amorphous C69H31 (at.%, 1.988 g/cm3) was studied in r2SCAN+rVV10 (remark: a learned potential made the glass; this method failed its lab check; its conductivities tend to be low), where its AF thermal conductivity at 300 K equals 1.29 W/m-K and its thermal diffusivity at 300 K equals 0.718 mm²/s.